Within rev-vdW-DF2, the band of the rock of CH3 bonded to N (the lower in wavenumber of 2 such; 4 modes per cell) at the reacting site after the step O-H* + Hf(NEtMe)4 → O-Hf(NEtMe)3* + HNEtMe on a-SiO₂ (4.1 OH/nm²) (1.5 nm² cell) (remark: not checked against measurements; one small patch, and a learned potential made the glass; the product may have lower forms) is found to have an infrared intensity I_⊥ (per cell, field perpendicular to the surface plane) of 35 km/mol. Within rev-vdW-DF2, the band of the antisymmetric deformation of CH3 bonded to C (2 modes per cell) at the reacting site after the step Si-H* + Hf(NEtMe)4 → Si-NEtMe* + HfH(NEtMe)3 on H-saturated Si(100)-2×1 (two H per dimer, one on each Si) (1.2 nm² cell) (remark: not checked against measurements; the product may have lower forms) is found to have an infrared intensity I_⊥ (per cell, field perpendicular to the surface plane) of 5.3 km/mol.